Calculations on a substitutional manganese impurity at the titanium site in anatase TiO2 (charge 0, spin 3/2, about D2d symmetry, nucleus: Ti with 6 O at 1.91 to 1.99 Å, 3.02 Å from the atom with the most spin, mean of 4 alike) with HSE06 (remark: hardly checked against measurements for such a metal) yield an A_iso(⁴⁷Ti) of -1.36 MHz and an A_dip(⁴⁷Ti) (A∥ = A_iso + 2A_dip) of -0.24 MHz.